DFT results

| Formula | Case | Theory | Remark | ΔG‡ component at 25 °C from the electronic energy in vacuum [kJ/mol] | ΔΔG‡_solv (continuum model, 25 °C) [kJ/mol] | Zero-point vibrational energy (ZPVE) contribution to the Gibbs energy of activation at 25 °C [kJ/mol] | Thermal enthalpy contribution to the Gibbs free energy of activation at 25 °C [kJ/mol] | Contribution of the entropy of activation to ΔG‡ at 25 °C (−TΔS‡) [kJ/mol] |
|---|---|---|---|---|---|---|---|---|
| Si–O bond cleavage in Si(OSiH3)(OH)2-OSiH3 (a cluster model of SiO2) by F⁻ in aqueous solution | no further explicit waters, etchant at 1 mol/L, associative path | ωB97M-V/SMD//B3LYP-D4 | this method missed its lab check; with so few waters the barrier may be far off | 13.5 | 34.4 | -4.3 | -0.4 | -0.2 |
| aqueous oxidation of the Si-H bond of Si(CH3)3-H (a cluster model of hydrogen-rich SiC or SiCO) by HO2⁻ | stepwise oxidation mechanism, 3 additional explicit waters, etchant concentration 1 mol/L | ωB97M-V/SMD//B3LYP-D4 | this method missed its lab check | 54.4 | 18.3 | -8.0 | 2.7 | 44.2 |
| H3O⁺-mediated hydrolysis of the Ge–O bond of Ge(OH)3-OH in water | 3 added explicit waters, c(etchant) = 1 mol/L, along the associative path | ωB97M-V/SMD//B3LYP-D4 | this method missed its lab check; probably too high, as the hydronium must stay beside the bond | -58.3 | 36.7 | 8.8 | -5.8 | 64.5 |